Within DFT-LDA, As2 Ga2 P1 Sb1 (space group P3m1) (with the lattice vectors of Ga₂AlPAs₂) is found to have a calculated E_gap of 0.00 eV.

Within PBE0, Al2 Au1 Cu1 Te4 (space group I4̄) (at 2 GPa) is found to have a calculated E_gap of 2.53 eV.